compound	symmetry	case	theory	remark	result
ZnAl2SiN4	Pm	-	PBEsol	-	lowest optical phonon at the zone centre (negative if imaginary) 152.8 cm⁻¹
PdPtBr6	R-3	on the lattice of NiPtBr6	PBEsol	doubtful: a missing or small moment may come from starting with too little spin, or none	density of states within about 0.2 eV of the Fermi level 0.716 states/eV per atom
SrCdZn2Sn	Imm2	-	PET-MAD-S 1.6 (machine-learned potential)	-	shear modulus (Hill average) 21.84 GPa; Young's modulus (Hill average) 56.84 GPa; Poisson's ratio (Hill average) 0.301; longitudinal speed of sound in a polycrystal 3.480 km/s; transverse speed of sound in a polycrystal 1.855 km/s; elastic Debye temperature 215.3 K
BeAg2TiS4	I-42m	-2% [100] uniaxial strain	HSE06	-	lattice constant c 11.84 Å; density 4.112 g/cm³; mean distance to the nearest neighbour 2.257 Å; shortest distance from Ti to its first shell of neighbours 2.279 Å; longest distance from Ti to its first shell of neighbours 2.279 Å; mean transverse strain 0.810 %
ThCr2Si2-type SmIr2Si2	-	-	PBEsol+SOC	-	density of states within about 0.2 eV of the Fermi level 1.798 states/eV per atom; largest spin moment on one atom 5.284 μB; largest orbital moment on one atom, in size 1.759 μB
RbAuC2	P4/mmm	-3% [001] uniaxial strain	vdW-DF-cx	-	energy relative to the unstrained cell 31.84 meV/atom; uniaxial stress, positive in tension -13.90 GPa
Hf3Sc5In	Imm2	-	PBEsol	-	volume 22.2 Å³ per atom
VW2N3	R32	-	HSE06	-	calculated band gap 0.00 eV